Computed values

| formula | symmetry | system | theory | calculated smallest direct gap [eV] |
|---|---|---|---|---|
| C$_{26}$H$_{12}$S$_{8}$ | #2 | at 2 gigapascals | TASK | 1.503 |